Mg14ZnNiO16 (space group Pmmm); r2SCAN+U shifted to the HSE06 gap; index of refraction along a at a wavelength of 589 nm 1.75; b-axis refractive index at 589 nm 1.74; refractive index along the c axis at 589 nm 1.75
Y₃Sc₂Al₃ (space group Immm); DFT (r2SCAN); minimum Sc–Al interatomic distance 2.90 Å; minimum Y–Al interatomic distance 3.12 Å
PtSn₄ (space group P4/nbm); DFT (r2SCAN); second-order elastic constant C11 119 GPa; second-order elastic constant C12 45.0 GPa; second-order elastic constant C13 57.0 GPa; second-order elastic constant C33 77.9 GPa; second-order elastic constant C44 17.6 GPa; second-order elastic constant C66 33.4 GPa
Mn₂Al₁₃ (space group P-1); DFT (r2SCAN); bulk modulus 86 GPa